Al25Hf12.5O62.5 glass (at.%), F atom occupying an O site, mean of the individual site values, EF at the valence band top, Δμ = 0 relative to the F2 and O2 molecules / r²SCAN (remark: the same calculation in HSE06 failed its lab check; a learned potential made the glass) / ΔHf of the defect, charge state +1: -2.46 eV / ΔHf of the defect, charge state 0: 1.74 eV / ΔHf of the defect, charge state -1: 5.60 eV
44.3SiO2·42HfO2·13.6Al2O3 glass / r2SCAN+rVV10 (remark: a learned potential made the glass; this method failed its lab check; its conductivities tend to be low) / 100 K thermal conductivity by the Allen-Feldman (AF) method: 0.335 W/(m·K) / 150 K thermal conductivity by the Allen-Feldman (AF) method: 0.464 W/(m·K) / 200 K thermal conductivity by the Allen-Feldman (AF) method: 0.558 W/(m·K) / 250 K thermal conductivity by the Allen-Feldman (AF) method: 0.629 W/(m·K) / 400 K thermal conductivity by the Allen-Feldman (AF) method: 0.754 W/(m·K) / 500 K thermal conductivity by the Allen-Feldman (AF) method: 0.797 W/(m·K)